Simulation summary

Interstitial W in ZrSiO4 in I41/amd was studied in r2SCAN meta-GGA (remark: this charge state isn't settled), where its dNN(W–O) at q = +3 equals 2.03 Å.
the gas-phase dissociative ionization e⁻ + AlCpCl2 → AlCl2⁺ + Cp + 2 e⁻ was studied in PBE0-D3(BJ)//ωB97X-D3(BJ) (remark: not checked against measurements), where its thermochemical threshold at 0 K equals 11.30 eV.
Within r2SCAN+rVV10, a free-standing (100) film of 6 cation layers cut from θ (C2/m) Al2O3 (indexed on a 11.8 × 2.9 × 5.6 Å cell, 2×1 cell, with 1 NH3 taken up on each face per 33 Å² cell) (remark: not checked against measurements; sensitive to the arrangement of H; the k-mesh can miss a band edge) is found to have an IP (average of both sides) of 4.43 eV.
Within r2SCAN meta-GGA, an O atom (bonded to 1 In, 1 Ga and 2 Zn; 3.75 Å from the defect) at interstitial H (charge -1; as a hydroxyl; nearest metals Ga at 2.4 Å, Ga at 2.6 Å, Zn at 2.6 Å, In at 2.7 Å and In at 2.8 Å) in a-InGaZnO (In:Ga:Zn = 5:1:3) (remark: such values missed their lab check; a learned potential made the glass; it may ionize in a larger cell; metals trap two of the electrons, and in HSE06 such forms are almost never as stable as charge +1; includes a lasting rearrangement of the glass) is found to have a ¹⁷O QCC (C_Q) of -2.49 MHz and an asymmetry ηQ of the quadrupole coupling tensor of 0.51.
Within r2SCAN meta-GGA, LiMgAuSn in F-43m (r2SCAN structure) (remark: the lattice has imaginary phonons at 295 K in one or more functionals) is found to have a ρ₀λ product (constant mean free path approximation) of 31.5 ×10⁻¹⁶ Ω m².
Al-terminated θ-CuAl2(001) with one Cu atom 3.5 Å below the surface replaced by Sn was studied in rev-vdW-DF2 (remark: this method missed its lab check on pure metals), where its substitutional defect formation energy with chemical potentials from solid α-Sn and solid Cu equals 1.98 eV.
The reaction H(surface) + HBr(g) → Br(surface) + H2(g) on (2×1)-reconstructed Si(100) with one H on every dimer atom after H→Br exchange of 0.8 per nm² (A = 1.18 nm² per surface cell) was studied in rev-vdW-DF2//r2SCAN+rVV10 (remark: r2SCAN+rVV10 missed its lab check on metals), where its mean reaction energy between zero coverage and this coverage equals -0.92 eV.
Within ωB97M-V//ωB97X-D3(BJ), gaseous InMe2(thf) (name: dimethyl(tetrahydrofuran)indium) (remark: not checked against measurements) is found to have an adiabatic electron affinity (anion is a weakly bound complex of fragments) of 1.02 eV.